At the DFT-PBEsol level, Co1 Cu2 S3 (Pmmn, No. 59) (uniaxial strain ε = +0.5% along [001]) shows a calculated E_gap of 0.00 eV. At the GLLB-SC level, B-V2O5 (C2/c) shows a calculated E_gap of 2.53 eV. In experiments on V2O5 (Pmmn), the band gap is 2.23 eV. At the HSE06+D3(BJ) level, S3 V1 (P-1, No. 2) ([100], [010] shear strain component = +4.5%) (remark: doubtful) shows a calculated E_gap of 1.33 eV. According to B3PW91, O2 Si1 (P42/mnm, No. 136) (cell parameters taken from GeO2) has a calculated E_gap of 4.61 eV. In experiments on unstrained O2 Si1 (hexagonal, P3121), the band gap is 8.9 eV (direct).